Calculated properties

## Ru<sub>5</sub>Ga (#65)
HSE06 results
ΔH<sub>f</sub>: 0.0 eV atom⁻¹

## TiPtPd2 (P4/mmm)
LDA results
ΔH<sub>f</sub>: -0.8 eV atom⁻¹

## GeSn<sub>2</sub>Se<sub>6</sub> (#12)
optB88-vdW results
remark: doubtful: it includes the strain energy of another functional's geometry
ΔH<sub>f</sub>: -0.2 eV atom⁻¹

## Pt<sub>3</sub>Sn<sub>2</sub>Pb (#155)
PET-OMat-S (machine-learned potential) results
ΔH<sub>f</sub>: -0.5 eV atom⁻¹

## Rb<sub>2</sub>SrCd<sub>2</sub>S<sub>4</sub> (#12)
TM results
remark: doubtful: it includes the strain energy of another functional's geometry
ΔH<sub>f</sub>: -1.2 eV atom⁻¹

## RbIBr (#12)
N12 results
remark: doubtful: it includes the strain energy of another functional's geometry
ΔH<sub>f</sub>: -1.2 eV atom⁻¹

## Na<sub>3</sub>Ag<sub>2</sub>AuC<sub>6</sub> (#12)
PBEsol+SOC results
remark: doubtful: it includes the strain energy of another functional's geometry
ΔH<sub>f</sub>: 0.4 eV atom⁻¹

## Be<sub>3</sub>ZnCd<sub>2</sub>S<sub>4</sub>Se<sub>2</sub> (#1)
r²SCAN results
ΔH<sub>f</sub>: -1.0 eV atom⁻¹

## YbMn<sub>2</sub>Sb<sub>2</sub> (#164)
HSE06 results
remark: not the ground state
ΔH<sub>f</sub>: -0.6 eV atom⁻¹

## AgTaS<sub>3</sub> (#63)
BLYP results
remark: doubtful: it includes the strain energy of another functional's geometry
ΔH<sub>f</sub>: -0.6 eV atom⁻¹

## Sc2RhZn (Fm-3m)
LAK results
remark: doubtful: it includes the strain energy of another functional's geometry
ΔH<sub>f</sub>: -0.7 eV atom⁻¹

## GeSi<sub>5</sub>C<sub>2</sub> (#160)
PBEsol results
ΔH<sub>f</sub>: 0.3 eV atom⁻¹